crystal & space group & case & theory & result \\
\hline
Sr2IrNiO6 & I4/m & - & GGA-PBEsol & lowest optical phonon at the zone centre (negative if imaginary) 24.35 cm⁻¹ \\
tetragonal BaCa2MgO & P4/mmm, no. 123 & on the lattice of BaSr2MgO & WC & lowest optical phonon at the zone centre (negative if imaginary) -102.2 cm⁻¹ \\
tetragonal AgAl2NiRu & I4mm, no. 107 & - & GGA-PBEsol & lowest optical phonon at the zone centre (negative if imaginary) 109.7 cm⁻¹; resistivity from phonons at 300 K (in the basal plane) 9.164 μΩ cm; resistivity from phonons at 300 K (along c) 11.26 μΩ cm; electron-phonon coupling constant λ 0.203; electrons' mean free path at 300 K 12.89 nm \\
trigonal CsIrS2 & P-3m1, no. 164 & - & PET-MAD-S 1.6 (machine-learned potential) & lowest optical phonon at the zone centre (negative if imaginary) 55.28 cm⁻¹ \\
orthorhombic AgCu3Ni & Imm2, no. 44 & -1.5% biaxial strain in the (001) plane & EAM (force field) & lowest optical phonon at the zone centre (negative if imaginary) 85.68 cm⁻¹ \\
trigonal ordered Cd0.875Hg0.125S & P3m1, no. 156 & - & GGA-PBEsol & lowest optical phonon at the zone centre (negative if imaginary) 18.31 cm⁻¹ \\
Hf3GeO8 & Pmmm & - & rev-vdW-DF2 & lowest optical phonon at the zone centre (negative if imaginary) 56.54 cm⁻¹ \\
GaSF & R3m & at 8 GPa & BEEF-vdW & lowest optical phonon at the zone centre (negative if imaginary) 115.7 cm⁻¹ \\
LaAu2Zn3 & P6/mmm & - & GGA-PBEsol & lowest optical phonon at the zone centre (negative if imaginary) 49.38 cm⁻¹; resistivity from phonons at 300 K (in the basal plane) 37.45 μΩ cm; resistivity from phonons at 300 K (along c) 21.56 μΩ cm; electron-phonon coupling constant λ 0.803; electrons' mean free path at 300 K 4.950 nm \\
ZrNi2Si2 & I4/mmm & -2.25% biaxial strain in the (110) plane, other dimensions held & r²SCAN & lowest optical phonon at the zone centre (negative if imaginary) 177.6 cm⁻¹ \\
monoclinic C2O4Si & C2/c, no. 15 & - & r²SCAN+rVV10 & lowest optical phonon at the zone centre (negative if imaginary) -77.30 cm⁻¹ \\
tetragonal Co2HfSi2 & I4/mmm, no. 139 & -2% biaxial strain in the (110) plane & GGA-PBEsol & lowest optical phonon at the zone centre (negative if imaginary) 138.8 cm⁻¹ \\
hexagonal B2Cr & P63/mmc, no. 194 & - & HSE & lowest optical phonon at the zone centre (negative if imaginary) 164.2 cm⁻¹ \\
K2PbTiTe4 & P2/m & - & SevenNet-0 (machine-learned potential) & lowest optical phonon at the zone centre (negative if imaginary) 24.82 cm⁻¹ \\
rhombohedral NaSe2Tl & R3m, no. 160 & - & PET-OMat-S (machine-learned potential) & lowest optical phonon at the zone centre (negative if imaginary) 44.20 cm⁻¹ \\
1T-Se2Sn & P-3m1, no. 164 & +3.38% shear strain between [11-20] and [0001] & r²SCAN+D3(BJ) & lowest optical phonon at the zone centre (negative if imaginary) 121.4 cm⁻¹ \\
tetragonal Al2GeS & I-42d, no. 122 & - & LDA & lowest optical phonon at the zone centre (negative if imaginary) 92.65 cm⁻¹ \\
K5AuI4 & C2/m & - & r²SCAN & lowest optical phonon at the zone centre (negative if imaginary) 31.11 cm⁻¹ \\
NaCl-type OSr & - & -1.2% biaxial strain in the (110) plane & r²SCAN & lowest optical phonon at the zone centre (negative if imaginary) 217.0 cm⁻¹ \\
Ta4Mo & R-3m & +2.25% uniaxial strain along [11-20], other dimensions held & r²SCAN & lowest optical phonon at the zone centre (negative if imaginary) 116.8 cm⁻¹ \\
tetragonal As2Ba2MnO2Zn2 & I4/mmm, no. 139 & - & r²SCAN & lowest optical phonon at the zone centre (negative if imaginary) 61.81 cm⁻¹ \\
Au2ZnSiTe4 & I-4 & - & r²SCAN & lowest optical phonon at the zone centre (negative if imaginary) 17.23 cm⁻¹ \\
tetragonal At2Cd & P42/nmc, no. 137 & - & LDA & lowest optical phonon at the zone centre (negative if imaginary) 20.80 cm⁻¹ \\
orthorhombic GePb5Sn2 & Cmm2, no. 35 & - & LDA & lowest optical phonon at the zone centre (negative if imaginary) 15.06 cm⁻¹ \\